Computed values

HSE06 on r²SCAN+rVV10 geometries run on oxygen-deficient wurtzite Zn₀.₆₇Mg₀.₃₃O (6.25% of O sites vacant, no charge compensation), stress-free, one quasi-random Zn32Mg16O45 cell, uniform polarization reversal through the layered hexagonal structure (remark: not checked against measurements) finished: energy barrier to polarisation reversal, ΔE_b = 78.5 meV per formula unit
LDA run on polar orthorhombic (space group No. 29) HfO₂ co-substituted with La (3.12% of cation sites) and Gd (3.12% of cation sites) plus compensating O-site vacancies (1.56% of O sites), stress-free, one quasi-random Hf30LaGdO63 cell, uniform polarization reversal with oxygen crossing the cation planes, through Pbcm (remark: not checked against measurements) finished: energy barrier to polarisation reversal, ΔE_b = 150.2 meV per formula unit, energy of the switched state referenced to the as-built state, dopants staying on the same sites = -3.7 meV per formula unit, ferroelectric polarization P_s along c, half of the total reversal 2P_s = 66.0 μC/cm2
LDA run on Pca2₁ ZrO₂ with 6.25% Si on the cation sites, (001) film at -2% biaxial strain, one quasi-random Zr30Si2O64 cell, uniform polarization reversal through the tetragonal structure (remark: not checked against measurements) finished: energy barrier to polarisation reversal, ΔE_b = 29.5 meV per formula unit, energy of the switched state referenced to the as-built state, dopants staying on the same sites = 12.7 meV per formula unit, ferroelectric polarization P_s along c, half of the total reversal 2P_s = 52.2 μC/cm2
r²SCAN+rVV10 run on wurtzite GaN with In on 4.17% of the cation sites, stress-free, one quasi-random Ga46In2N48 cell, lowest unconstrained path found for polarization reversal in 48 formula units (remark: not checked against measurements) finished: energy barrier to polarisation reversal, ΔE_b = 119.2 meV per formula unit
LDA run on ZrO₂ (polar orthorhombic, No. 29) doped with Y and Nb on 6.25% and 6.25% of the cation sites respectively, stress-free, one quasi-random Zr28Y2Nb2O64 cell, uniform polarization reversal through the tetragonal structure (remark: not checked against measurements; probably an upper bound) finished: energy barrier to polarisation reversal, ΔE_b = 29.8 meV per formula unit
LDA run on wurtzite Al0.67Sc0.33N with In on 12.5% of the cation sites, stress-free, one quasi-random Al26Sc16In6N48 cell, lowest unconstrained path found for polarization reversal in 48 formula units (remark: not checked against measurements) finished: energy barrier to polarisation reversal, ΔE_b = 72.2 meV per formula unit
r²SCAN+rVV10 run on wurtzite-type AlN with indium on 8.33% of the cation sites, filling adjoining basal planes sequentially, stress-free, Al44In4N48 cell, lowest unconstrained path found for polarization reversal in 48 formula units (remark: not checked against measurements) finished: energy barrier to polarisation reversal, ΔE_b = 96.7 meV per formula unit
r²SCAN+rVV10 run on wurtzite AlN with Y on 25% of the cation sites, with the dopants filling whole columns along c, stress-free, Al36Y12N48 cell, lowest unconstrained path found for polarization reversal in 48 formula units (remark: not checked against measurements) finished: energy barrier to polarisation reversal, ΔE_b = 78.6 meV per formula unit